Simulation summary

HfZrO4 (Pc), La on Hf's site next to W on Hf's site, polar orthorhombic phase, Hf and Zr in alternate (001) planes, charge -1, spin 1, about C1 symmetry, nucleus: La with 8 O at 2.23 to 2.92 Å, part of the defect, 3.68 Å from the atom with the most spin; HSE06 hybrid DFT; net spin on the atom (in its Voronoi cell) 0.004 electrons; net d spin on the atom (in its PAW sphere) 0.003 electrons; net f spin on the atom (in its PAW sphere) 0.001 electrons
a bilayer of α-In2Se3-type In2S3 (fourfold side down) on α-In2Se3-type In2S3 (fourfold side up) in AcBbA BcCaB stacking, under a vertical pressure of 1 GPa, sites lettered from the bottom, anions in capitals; HSE06 on r2SCAN+rVV10 geometries (remark: not checked against measurements; a layer's own planes slip at some shifts, so it may keep its form only by symmetry); calculated band gap 1.8 eV
bare zinc-blende ZnS(110), N atom (bonded to 2 H and C, and to Zn of the surface; donating an H bond to S) of intact adsorbed aniline, coverage 0.82 per nm²; r2SCAN on r2SCAN+rVV10 geometries; Bader charge of N (ground state) -1.27 e; Bader charge of N (with the core hole, counting its charge) -1.30 e; adsorbate's gain of Bader electrons with the core hole (which overstates the charge transfer) 0.21
4H-silicon carbide, Fᵢ–Mg_{Si} center, in its lowest form at each charge; DD-r2SCAN (remark: not checked against measurements); relaxation volume (charge 0) 15.2 Å³; slope of the formation energy with tensile biaxial strain in the (001) plane (charge 0) -337 meV/%; slope of the formation energy with tensile strain under uniaxial stress along [100] (charge 0, minimum over orientations) -154 meV/%; slope of the formation energy with tensile strain under uniaxial stress along [100] (charge 0, maximum over orientations) -124 meV/%
alpha-quartz silica (P3₂21, trigonal), P_{Si}–C_{O} center, net spin 0 μB at charge +3 and 1 μB at charge +2; HSE06 hybrid DFT (remark: one charge is never the lowest (negative U); the pair isn't bound at some charges; an unsure charge correction; such values missed their lab check); relaxation energy (charge +3, from the geometry of charge +2) 1.83 eV; relaxation energy (charge +2, from the geometry of charge +3) 2.81 eV
hexagonal HfB₂ (hafnium diboride) (P6/mmm, hexagonal), Cr_{Hf}, rich limits set by the pure elements or spontaneous vacancies, ignoring other compounds; RPBE on r2SCAN geometries (remark: not checked against measurements; may not be converged with the cell's size); solution energy (Hf-rich, Cr from bulk Cr) 3.04 eV; solution energy (B-rich, Cr from bulk Cr) 0.11 eV
non-crystalline HfO₂ with fluorine at an areal density of 6.7 atoms/nm², band of the antisymmetric Hf-F stretch of F bonded to two Hf (one mode per cell), 1.2 nm² cell; r2SCAN+rVV10 (remark: not checked against measurements; one small patch, and a learned potential made the glass); infrared intensity (per cell, field normal to the surface) 2.6 km/mol
H₂O on C₆H₆-precovered Mo(110) (1.7 C₆H₆/nm²), 1.75 nm² cell; optB88-vdW//rev-vdW-DF2 (remark: the same calculation in rev-vdW-DF2 missed its lab check on clean surfaces; the clean surface's cell may differ in width); change in adsorption energy from the clean surface (positive if weaker) 0.04 eV